Computed values

When Mn2Pt3Ni3 (#1) is calculated with PBEsol+DMFT, the calculated band gap is 0.00 eV.
We ran PBE0 on Rb2CaMgSb2 (P-4m2) and found that its calculated band gap is 2.37 eV.
When Cr2B3 (#63) is calculated with hybrid DFT (HSE06), the calculated band gap is 0.00 eV.
We ran hybrid DFT (HSE06) on GeO2 (#12) and found that its calculated band gap is 4.18 eV. In the lab, GeO2 (rutile, P42/mnm) shows an optical gap of 5.35 eV (direct-allowed transition).
We ran HSE06@PBE on AgInTeS (#24) (-2% uniaxial deformation along [100]) and found that its calculated band gap is 1.02 eV.
When ordered Sn0.5Ge1.5Pb5 (#160) is calculated with DFT (r2SCAN), the calculated band gap is 0.00 eV.
When SrMgPt4Sn2 (#166) is calculated with OFR2, the calculated band gap is 0.00 eV.
We ran DFT (r2SCAN) on CdAl4SbAs3Se (Pm) and found that its calculated band gap is 1.29 eV.